Calculated properties

optB88-vdW//r2SCAN+rVV10 predicts that the reaction MeSH → SMe* + H* (by S-H scission; MeSH = methanethiol) on Ru(0001) (clean surface) (1.01 nm² supercell) (remark: not checked against measurements) has a final-state energy with products adsorbed, relative to reactants at infinite separation of -2.72 eV.
rev-vdW-DF2 predicts that the reaction SiH2CH3* → CH3* + SiH2* on Mo(110) (remark: not checked against measurements) has a reaction energy with each species adsorbed separately of -0.05 eV.